DFT results

Cu1 Ga1 V2 (space group P4/mmm) by r2SCAN → elastic tensor component C11 166 GPa, elastic tensor component C12 148 GPa, elastic tensor component C13 96.8 GPa, elastic tensor component C33 268 GPa, elastic tensor component C44 122 GPa, elastic tensor component C66 98.0 GPa